Simulation summary

Compound; Space group; Case; Method; Result; measured
MnB2; P6/mmm; -; PBEsol; "density ρ 5.72 g cm⁻³; energy relative to the most stable decomposition products 93 meV per atom; DOS at the Fermi level 0.17 per eV per atom"; density = 5.37 g/cm³ (X-ray density)
L10 NiPt; P4/mmm; -; OFR2; "density ρ 16.32 g cm⁻³; DOS at the Fermi level 1.17 per eV per atom"; -
Sb4Te3Se3; R3m; -; r2SCAN+rVV10; "density ρ 6.12 g cm⁻³; energy of cohesion 2.89 eV/atom"; -
Ba2Mn2O5; Imma; -; r²SCAN; "density ρ 5.86 g cm⁻³; energy relative to the most stable decomposition products 89 meV per atom; energy of cohesion 5.25 eV/atom; DOS at the Fermi level 0.11 per eV per atom"; -
ZrSe5; Cmcm; nonmagnetic calculation; r²SCAN; "density ρ 4.86 g cm⁻³; energy of cohesion 3.85 eV/atom; DOS at the Fermi level 0.005 per eV per atom"; -
chalcopyrite CuInS2; -; -; r2SCAN+rVV10; "density ρ 4.81 g cm⁻³; energy relative to the most stable decomposition products -33 meV per atom; energy of cohesion 3.87 eV/atom"; density = 4.75 g/cm³ (chalcopyrite)
Sr3Cr2O7; I4/mmm; -; r2SCAN+U; "density ρ 5.41 g cm⁻³; energy relative to the most stable decomposition products 6 meV per atom"; -
YSb3Se6; P21/m; -; r2SCAN+rVV10; "density ρ 5.56 g cm⁻³; energy relative to the most stable decomposition products 12 meV per atom; energy of cohesion 3.65 eV/atom"; -
NaGaS2; I-42d; -; r²SCAN; "density ρ 2.86 g cm⁻³; energy relative to the most stable decomposition products -32 meV per atom; energy of cohesion 3.59 eV/atom"; -
Sc3Tl4; R-3; -; r²SCAN; "density ρ 9.59 g cm⁻³; energy relative to the most stable decomposition products 48 meV per atom; energy of cohesion 3.17 eV/atom; DOS at the Fermi level 0.70 per eV per atom"; -
Ca6FeSb2; P-62m; -; r²SCAN; "density ρ 3.19 g cm⁻³; energy relative to the most stable decomposition products 172 meV per atom; energy of cohesion 3.01 eV/atom; DOS at the Fermi level 0.12 per eV per atom"; -
rocksalt ScS; -; -; PBEsol; "density ρ 3.75 g cm⁻³; energy relative to the most stable decomposition products 19 meV per atom; DOS at the Fermi level 0.50 per eV per atom"; density = 3.66 g/cm³ (NaCl type, 298 K)
MnOs; Pm-3m; -; r²SCAN; "density ρ 15.13 g cm⁻³; energy relative to the most stable decomposition products 55 meV per atom; energy of cohesion 5.73 eV/atom; DOS at the Fermi level 0.44 per eV per atom"; -
BaInSb; P3m1; -; r2SCAN+rVV10; "density ρ 5.79 g cm⁻³; energy relative to the most stable decomposition products 65 meV per atom; energy of cohesion 3.41 eV/atom"; -
Lu6Mn23; Fm-3m; -; r²SCAN; "density ρ 7.80 g cm⁻³; energy relative to the most stable decomposition products -38 meV per atom; energy of cohesion 3.57 eV/atom; DOS at the Fermi level 0.47 per eV per atom"; -
SrAlSiN3; Cc; -; r²SCAN; "density ρ 4.18 g cm⁻³; energy relative to the most stable decomposition products 5 meV per atom; energy of cohesion 5.54 eV/atom"; SrAlSiN3 (orthorhombic, Cmc21): density = 4.145 g/cm³ (calculated from X-ray cell)
Ga2Si2O7; C2/m; -; r²SCAN; "density ρ 4.47 g cm⁻³; energy relative to the most stable decomposition products 60 meV per atom; energy of cohesion 5.71 eV/atom"; -
Th2C2As; C2/c; -; r²SCAN; "density ρ 9.13 g cm⁻³; energy relative to the most stable decomposition products -47 meV per atom; energy of cohesion 6.92 eV/atom; DOS at the Fermi level 0.16 per eV per atom"; -
Cs2Li2SiO4; P-1; -; r²SCAN; "density ρ 4.30 g cm⁻³; energy relative to the most stable decomposition products -24 meV per atom; energy of cohesion 4.66 eV/atom"; -
hexagonal ZnTiO3; -; -; r²SCAN; "density ρ 5.20 g cm⁻³; energy relative to the most stable decomposition products 9 meV per atom; energy of cohesion 5.59 eV/atom"; density = 5.16 g/cm³
NiAs-type CrSe; -; -; r²SCAN; "density ρ 5.65 g cm⁻³; energy relative to the most stable decomposition products 38 meV per atom; energy of cohesion 3.69 eV/atom; DOS at the Fermi level 0.32 per eV per atom"; density = 6.1 g/cm³
Al3BN4; Cm; -; r²SCAN; "density ρ 3.30 g cm⁻³; energy relative to the most stable decomposition products 259 meV per atom; energy of cohesion 5.82 eV/atom"; -
TiS2; P-3m1; nonmagnetic calculation; r²SCAN; "density ρ 3.07 g cm⁻³; energy of cohesion 5.01 eV/atom"; TiS2 (P-3m1): density = 3.22 g/cm³ (293 K), cohesive energy = 4.94 eV per atom (heats of formation)
NbCoB3; Cmcm; -; PBEsol; "density ρ 7.16 g cm⁻³; energy relative to the most stable decomposition products 8 meV per atom; DOS at the Fermi level 0.27 per eV per atom"; -
La2ThH6; I4/mmm; -; r²SCAN; "density ρ 6.53 g cm⁻³; energy relative to the most stable decomposition products 2 meV per atom; energy of cohesion 3.79 eV/atom; DOS at the Fermi level 0.25 per eV per atom"; -
RbCu2S3; Cmcm; -; r2SCANh; "density ρ 3.90 g cm⁻³; energy relative to the most stable decomposition products 27 meV per atom"; -
Bi14O20(SO4); Cm; -; r2SCAN+rVV10; "density ρ 8.68 g cm⁻³; energy relative to the most stable decomposition products -3 meV per atom; energy of cohesion 4.14 eV/atom"; -
monoclinic ZrO2; -; -; r²SCAN; "density ρ 5.78 g cm⁻³; energy relative to the most stable decomposition products -364 meV per atom; energy of cohesion 7.53 eV/atom"; density = 5.65 g/cm³ (monoclinic), cohesive energy = 7.562 eV per atom (monoclinic, 0 K)
SmCo4Cu; P-6m2; -; r²SCAN; "density ρ 8.87 g cm⁻³; energy relative to the most stable decomposition products 79 meV per atom; DOS at the Fermi level 0.77 per eV per atom"; -
CuO; P42/mmc; -; r²SCAN; "density ρ 6.14 g cm⁻³; energy relative to the most stable decomposition products 9 meV per atom; energy of cohesion 4.13 eV/atom"; "CuO (C2/c): density = 6.4 g/cm³ (293 to 298 K); CuO (monoclinic, C2/c): cohesive energy = 3.8272 eV per atom (0 K)"
NiAs-type TiAs; P63/mmc; -; r2SCAN+rVV10; "density ρ 5.84 g cm⁻³; energy relative to the most stable decomposition products 11 meV per atom; energy of cohesion 5.06 eV/atom; DOS at the Fermi level 0.79 per eV per atom"; -
monoclinic V2O3; -; -; r2SCAN+U; density ρ 4.91 g cm⁻³; V2O3 (rhombohedral, R-3c): density = 4.843 g/cm³ (298 K)